First-principles data

crystal; space group; system; method; calculated largest energy gap near the Fermi level [eV]; calculated E_gap (HOMO-LUMO) [eV]; total spin magnetic moment of the cell [μB]; maximum local spin moment [μB]
CaRuO4; I4_1, no. 80; neutral native O interstitial (O_i), 24-atom cell; revM06; 3.492; 3.492; 0.000; 1.278